Calculated properties

We ran r²SCAN on an As_Si-Sb_Si pair in diamond cubic Si (total magnetic moment 0 μB for q = +2 and 1 μB for q = +1) (remark: the pair isn't bound at some charges; such values missed their lab check) and found that its reorganisation energy λ for q = +2, starting at the q = +1 equilibrium geometry is 0.04 eV, its S (q = +2, from the q = +1 geometry) is 1.8, its effective vibrational quantum ħΩ at charge +2 along the generalized coordinate Q between charge states +2 and +1 is 23 meV, its reorganisation energy λ for q = +1, starting at the q = +2 equilibrium geometry is 0.03 eV, its S (q = +1, from the q = +2 geometry) is 1.6 and its effective vibrational quantum ħΩ at charge +1 along the generalized coordinate Q between charge states +2 and +1 is 17 meV.
We ran DD-r2SCAN on the Li_Al defect in corundum (Al2O3) (total magnetic moment 1 μB for q = +1 and 0 μB for q = 0) (remark: such values missed their lab check) and found that its reorganisation energy λ for q = +1, starting at the q = 0 equilibrium geometry is 1.56 eV, its S (q = +1, from the q = 0 geometry) is 23, its effective vibrational quantum ħΩ at charge +1 along the generalized coordinate Q between charge states +1 and 0 is 61 meV, its reorganisation energy λ for q = 0, starting at the q = +1 equilibrium geometry is 1.73 eV, its S (q = 0, from the q = +1 geometry) is 24 and its effective vibrational quantum ħΩ at charge 0 along the generalized coordinate Q between charge states +1 and 0 is 66 meV.